Formula & Space group & Case & Theory & Calculated band gap E$_g$ [eV] \\
\hline
Zr$_2$TiAu & P4/mmm & - & MS2 & 0.00 \\
TiPtSi & F$\bar{4}$3m & - & r2SCAN & 1.10 \\
Pt$_2$Cu$_3$ & R$\bar{3}$m & +2.4% biaxial strain in the (0001) plane & vdW-DF3-opt1 & 0.00 \\
Ca$_3$AgMg$_2$ & P4/mmm & on the lattice of Ca3AgIn2 & GAM & 0.00 \\
K$_2$CuIrH$_6$ & P$\bar{3}$m1 & - & r2SCAN & 2.03 \\
Hf2TaC2 & R-3m & - & HSEsol & 0.00 \\
Cd3In2GaP3Se3 & Cm & +1.6% biaxial strain in the (010) plane & mTASK & 1.69 \\
Hf$_3$TiCN$_3$ & Immm & - & r2SCAN+SOC & 0.00 \\